RbBe$_2$CN$_3$ in Cmcm, temperature: 300 / r2SCAN+rVV10 / fractional four-phonon contribution to the inverse lifetime of heat-carrying phonons at 300 K from Boltzmann transport theory at the r2SCAN level 13 % / cutoff MFP giving half of the total lattice thermal conductivity at 300 K by the BTE with the r2SCAN meta-GGA 20.7 nm